Crystal	Symmetry	Method	Remark	Mean electron mass [m_e]
monoclinic AlInSi2O7	C2, no. 5	LDA	-	0.43
Cd3ZnTe4	P3m1	LMBJ	-	0.15
tetragonal Y2TiMoO8	I-4, no. 82	r2SCAN-L	-	3.10
triclinic Hg2SbI2	P-1, no. 2	r2SCAN+D3(BJ)-ATM	doubtful	0.39